DFT results

phonons at Γ and the response to a field (r2SCAN+U) predicts that CdCu2O4 (#88) has a static permittivity, as AMSET was given it of 13.4 and a polar phonon's effective energy of 33 meV.
r2SCAN+rVV10 predicts that double perovskite cesium sodium scandium chloride (#225) has a net moment of 0.00 μB/atom.
isotropic Eliashberg theory in r2SCAN gives Ag2NdSi2 (#139) a superconducting temperature by isotropic Eliashberg theory in r2SCAN, with any correction for spin-orbit coupling of 0.0 K.
DFT-r2SCAN predicts that the (110) surface of antiperovskite Sc3InC (Pm-3m) has a surface energy of 1.88 J/m2.